{"compound": "gas-phase dissociative electron attachment e⁻ + Mo(O)Et → MoO + C2H5⁻", "method": "CCSD(T)//ωB97X-D3(BJ)", "remark": "not checked against measurements; some of this molecule's thresholds have a large triples correction", "E_th (thermochemical, 0 K) [eV]": 2.96}
{"compound": "gaseous ZnI2⁺", "system": "doublet, cation of: zinc diiodide", "method": "ωB97X-D3(BJ)", "zero-point vibrational energy (ZPVE) [eV]": 0.035}